According to RPBE at r2SCAN's lattice, the C_O-Ge_Ga associate in monoclinic Ga2O3 (charge -1, at a 4-fold site of O and a 4-fold site of Ga, Cs symmetry) has a bond length C-Ge (at the defect) of 1.813 Å.
According to HSE06, B_F in sellaite (MgF2) (remark: this charge state isn't settled) has a distance from the B atom to its nearest neighbour, F (charge +4) of 1.37 Å, a displacement of the B atom from the lattice site (charge +4) of 1.76 Å, a distance from the B atom to its nearest neighbour, F (charge +2) of 1.48 Å, a displacement of the B atom from the lattice site (charge +2) of 1.66 Å, a distance from the B atom to its nearest neighbour, Mg (charge -1) of 2.16 Å and a displacement of the B atom from the lattice site (charge -1) of 0.55 Å.